Calculated properties

Zr6VGa2, slab model of the (10-10) surface, thickness ≈ 13 Å, indices referred to the ordered cell, Al substituted for the outermost Ga | LDA | near-Fermi-level density of states (DOS, window half-width ≈ 0.2 eV) 1.136 states/eV per atom | largest on-site spin moment 0.000 Bohr magnetons
BiMnSe3 in P21/m, (010) surface, 3.6 Å film | HSE | ionization potential (IP) 5.5 eV
Pt in Fm-3m, (311) surface, 9.5 Å film | r2SCAN+SOC | surface formation energy 2.0 J m-2 [experiment: Pt (Fm-3m): mean surface energy 2.28 J/m² (solid at melting point)]
hexagonal BaPt4Al6 in P-6m2, neutral antisite aluminum on the platinum sublattice (9-fold site), 33-atom cell, μi = μi(pure element) | r²SCAN | E_form 3.1 eV
Co2PtNi3 in R-3m | GGA-PBEsol | elastic constant C13 140.6 GPa | elastic constant C33 425.5 GPa | elastic constant C44 72.48 GPa | largest on-site spin moment 1.844 Bohr magnetons | Poisson's ratio from the Hill-averaged bulk and shear moduli 0.318 | polycrystalline longitudinal elastic wave velocity vl 5.593 km s⁻¹
tetragonal AgCu2 in I4/mmm, (101) slab, slab thickness = 10.6 Å | HSE | computed E_gap 0.0 eV
tetragonal Sr4BiTe2Br in I4/mmm, (100) slab, slab thickness = 16.4 Å | MACE-MPA-0+D3(BJ) (machine-learned potential) | surface formation energy 0.5 J m-2
Ga7AlN6As2 in P3m1 | HISS | near-Fermi-level density of states (DOS, window half-width ≈ 0.4 eV) 0.055 states/eV per atom
trigonal Tl2CrF6 in P-3m1, (11-20) slab, slab thickness = 8.7 Å | HSE | computed E_gap 2.3 eV
tetragonal Cs2GeF2Cl4 in I4/mmm, (100) slab, slab thickness = 7.0 Å | GGA-PBEsol | E_vac − E_CBM 3.4 eV
monoclinic Y6Sb5Se in C2/m, neutral nitrogen interstitial defect, 36-atom cell, μi = μi(pure element) | HSE (remark: doubtful: it includes the strain energy of another functional's geometry) | E_form 0.5 eV
MgZn3Sn2O8 in C2/m, S substituting for O (next to 1 Mg, 2 Sn and 1 Zn), 1 in 16 | BEEF-vdW (remark: doubtful: it includes the strain energy of another functional's geometry) | substitution energy E_sub 2.9 eV
HfNb2Si2 in P4/mbm | MS0 (remark: doubtful: it includes the strain energy of another functional's geometry) | formation energy -0.6 eV/atom
orthorhombic Ir2Ni in Pnma, (001) slab, slab thickness = 15.8 Å | HISS | computed E_gap 0.0 eV
tetragonal Fe5PtPd3Ni in P4mm, (110) slab, slab thickness = 3.7 Å | r²SCAN | surface formation energy 2.0 J m-2
hexagonal Ni6Ge2Si in P-62m | HSE12s | near-Fermi-level density of states (DOS, window half-width ≈ 0.2 eV) 0.231 states/eV per atom
La2GeI2 in R-3m, sheet, 1 layer | PET-MAD-S 1.6+D3(BJ) (machine-learned potential) | energy of cleavage 0.2 J m-2
trigonal Nb3WMn8 in P3m1, neutral antisite manganese on the niobium sublattice (next to 12 Mn, 3 Nb and 1 W), 36-atom cell, μi = μi(pure element) | PET-OMat-S (machine-learned potential) | E_form 0.4 eV
FeCo7Pt8 in C2/m, Ni substituting for Pt (site 4 of 4), 1 in 24 | GAM | near-Fermi-level density of states (DOS, window half-width ≈ 0.4 eV) 1.060 states/eV per atom | spin polarisation in the vicinity of the Fermi level -70.55 % | total magnetic moment per cell 61.8 Bohr magnetons | largest on-site spin moment 3.162 Bohr magnetons
monoclinic PtNi2Ag3O6 in C2/m, (010) slab, slab thickness = 13.5 Å | r2SCAN+rVV10 (remark: doubtful: it includes the strain energy of another functional's geometry) | surface formation energy 1.2 J m-2
orthorhombic ordered Ge0.25Si0.75 in Pmmn, (001) slab, 16.4-Å-thick slab passivated with hydrogen | HSE12 | ionization potential (IP) 5.2 eV
monoclinic Y3Cu2Ga7 in C2/m, aluminum atom occupying a gallium lattice site (7-fold site), 1 of 21 replaced | r²SCAN | near-Fermi-level density of states (DOS, window half-width ≈ 0.4 eV) 0.298 states/eV per atom
monoclinic Mg5STeSe3 in Cm | HSE | excess enthalpy over a mechanical mixture of Imm2 Mg5SSe4 and Imm2 Mg5STe4 7.996 meV per atom
Sr2Pd4As3 in I-4m2, (100) surface, 6.4 Å film | r²SCAN | average nearest-neighbour interatomic distance 2.609 angstrom | geometric slab thickness excluding atomic radii 4.791 angstrom | minimum nearest-neighbour distance 2.365 angstrom
rhombohedral Co3Al4 in R-3m, (10-11) slab, slab thickness = 6.8 Å | r²SCAN | computed E_gap 0.0 eV
orthorhombic ordered Mo0.25W0.75Pt in Fmm2 | RPA@r2SCAN | excess enthalpy over a mechanical mixture of Pmma MoPt and Pmma WPt 0.904 meV per atom
trigonal La3AuGa3Ge2 in P31m, cadmium atom occupying a gold lattice site, 1 of 6 replaced | HSE | near-Fermi-level density of states (DOS, window half-width ≈ 0.4 eV) 0.363 states/eV per atom
cubic RhInBi in F-43m, (110) slab, slab thickness = 16.0 Å | SG4 | near-Fermi-level density of states (DOS, window half-width ≈ 0.2 eV) 0.496 states/eV per atom
Ge7S2Te5 in Cm, neutral S-on-Te antisite (site 1 of 5), 56-atom cell | GGA-PBEsol | computed widest gap in the density of states around EF 0.429 eV | computed energy gap between occupied and unoccupied states 0.429 eV
orthorhombic ordered In0.5Ga0.5Sb in Pmc21, (110) slab, slab thickness = 11.6 Å | SevenNet-l3i5+D3(BJ) (machine-learned potential) | surface formation energy 0.5 J m-2
BaGaP2O8 in C2/m, Se substituting for P, 1 in 8 | HSE (remark: doubtful: it includes the strain energy of another functional's geometry) | substitution energy E_sub 4.0 eV
AlN in Fm-3m | HSE12 | computed E_gap 6.5 eV [experiment: AlN (wurtzite, P63mc): band gap 6.02 eV (298 K)]